Simulation summary

With r2SCAN meta-GGA, we obtain for SrRh2P2 in I4/mmm an electronic DOS in a window of about ±0.2 eV centered on the Fermi energy of 0.577 states/eV per atom, a free-carrier plasma energy averaged over all directions of 4.377 eV, an ab-plane unscreened plasma frequency of 4.522 eV, a Drude ħω_p (c-axis component) of 4.073 eV, a product of resistivity and electron mean free path, averaged over directions of 13.81 10⁻¹⁶ Ω m² and a ρ0λ within the basal plane of 12.61 10⁻¹⁶ Ω m².

Calculations on AuIn2 in Fm-3m (at 1 gigapascals) with DFT (PBEsol) yield an electronic DOS in a window of about ±0.2 eV centered on the Fermi energy of 0.342 states/eV per atom, a mean magnitude of the group velocity on the Fermi surface of 11.45 10⁵ m/s, a shear modulus (VRH average) of 23.15 GPa, a polycrystalline Young's modulus (Hill) of 63.14 GPa, a C11 of 102.7 GPa and a C12 of 64.38 GPa.

With DFT (PBE), we obtain for Mo2RhAl5 in P4/mmm an electronic DOS in a window of about ±0.2 eV centered on the Fermi energy of 0.767 states/eV per atom.

With PBEsol+SOC, we obtain for Li in Fm-3m an electronic DOS in a window of about ±0.2 eV centered on the Fermi energy of 0.499 states/eV per atom and a mean magnitude of the group velocity on the Fermi surface of 7.926 10⁵ m/s.

Calculations on PtRh in I41/amd with WC yield an electronic DOS in a window of about ±0.2 eV centered on the Fermi energy of 1.671 states/eV per atom and a mean magnitude of the group velocity on the Fermi surface of 3.819 10⁵ m/s.

Calculations on B2 AuMg with DFT (PBEsol) yield an electronic DOS in a window of about ±0.2 eV centered on the Fermi energy of 0.276 states/eV per atom, a mean magnitude of the group velocity on the Fermi surface of 13.07 10⁵ m/s, a shear modulus (VRH average) of 33.62 GPa, a polycrystalline Young's modulus (Hill) of 90.14 GPa, a C11 of 113.2 GPa and a C12 of 84.76 GPa.

With DFT (PBEsol), we obtain for Zr2Ag in I4/mmm (biaxially strained by +0.75% in the (001) plane) an electronic DOS in a window of about ±0.2 eV centered on the Fermi energy of 0.597 states/eV per atom, a mean magnitude of the group velocity on the Fermi surface of 4.182 10⁵ m/s, a free-carrier plasma energy averaged over all directions of 4.045 eV, an ab-plane unscreened plasma frequency of 3.873 eV, a Drude ħω_p (c-axis component) of 4.370 eV and a product of resistivity and electron mean free path, averaged over directions of 15.12 10⁻¹⁶ Ω m².

Calculations on ordered Hf0.5Ti0.5N in R3m with rVV10 yield an electronic DOS in a window of about ±0.2 eV centered on the Fermi energy of 0.405 states/eV per atom and a mean magnitude of the group velocity on the Fermi surface of 4.472 10⁵ m/s.